Simulation summary

At the PBEsol ΔSCF on r2SCAN geometries level, a vacancy of O in InGaZnO4 in P2/m (Ga and Zn ordered in rows, charge 0, on the O site with 2 Ga at 1.88 to 2.15 Å and 2 Zn at 1.97 Å, atom: O with 2 Ga at 1.86 to 1.92 Å and 2 Zn at 2.01 to 2.28 Å, 2.6 Å from the defect) (remark: such values missed their lab check) shows a ΔE_B(O 1s) relative to the same site in the perfect lattice of 0.26 eV and an O 1s core-level shift with respect to the site-averaged pristine bulk value of 0.52 eV.